Computed values

Formula; Case; Theory; Remark; Result
InAlP2 (P-4m2) with Zn on 12.5% of the Al sites (1.4×10²¹ cm⁻³); ordered alloy, periodic array of neutral dopants, at the undoped r2SCAN lattice, no spin-orbit coupling; LAK on r2SCAN geometries; not checked against measurements; dopant scattering potential for holes (rms matrix element times cell volume, between states 0.78 Å⁻¹ apart and 0.21 eV from the band edge) 57 eV Å³
Be-substituted AlAs (F-43m, 3.12% Be occupancy on the Al site, 6.8×10²⁰ cm⁻³); periodic charge-neutral doping, pristine r2SCAN lattice constants, SOC not included; TASK on r2SCAN geometries; not checked against measurements; dopant scattering potential for holes (rms matrix element times cell volume, between states 0.55 Å⁻¹ apart and 0.17 eV from the band edge) 33 eV Å³